DFT results

SOGGA gives the neutral Au self-interstitial in YAu2Si2 (I4/mmm, no. 139) (25 atoms per supercell) a density of electronic states g(E) within roughly 0.4 eV on either side of the Fermi level of 0.280 states/eV per atom.